First-principles data

Task: estimate the DFT (r2SCAN) result for the (01-11) surface plane of Ce2(CN2)N2 (space group #164).
Answer: specific surface energy 0.7 J m-2

Task: estimate the DFT (r2SCAN) result for the (112) surface plane of Bi2PdO4 (space group #130).
Answer: specific surface energy 0.6 J m-2

Q: What does DFT (r2SCAN) give for the (112) surface plane of Hf4NiGe4 (space group #12) (ISPIN = 1)?
A: The specific surface energy is 1.5 J m-2.

Q: What does r2SCAN+rVV10 give for the (110) surface plane of Hg2InBi5 (space group #8)?
A: The specific surface energy is 0.4 J m-2.

Q: What does DFT (r2SCAN) give for the (10-14) surface plane of ordered KBr0.2Cl0.8 (space group #166)?
A: The specific surface energy is 0.3 J m-2.

Q: What does DFT (r2SCAN) give for the (010) surface plane of Mg2AlAsN4 (space group #1)?
A: The specific surface energy is 1.6 J m-2.

Task: estimate the r2SCAN+U result for the (110) surface plane of elpasolite Rb2NaFeF6.
Answer: specific surface energy 0.5 J m-2

Task: estimate the r2SCAN+rVV10 result for the (111) surface of Fe2IrGa (space group F-43m).
Answer: specific surface energy 2.3 J m-2

Task: estimate the DFT (r2SCAN) result for the (023) surface of Hf4CuN2 (space group Cmcm).
Answer: specific surface energy 2.2 J m-2

Q: What does DFT (r2SCAN) give for the (101) surface plane of Ca2Au3Ga5 (space group #72)?
A: The specific surface energy is 0.8 J m-2.

Q: What does DFT (r2SCAN) give for the (331) surface plane of PrEuPd4 (space group #216)?
A: The specific surface energy is 1.2 J m-2.

Task: estimate the DFT (r2SCAN) result for the (001) surface plane of NiPdSi2 (space group #31) (ISPIN = 1).
Answer: specific surface energy 1.5 J m-2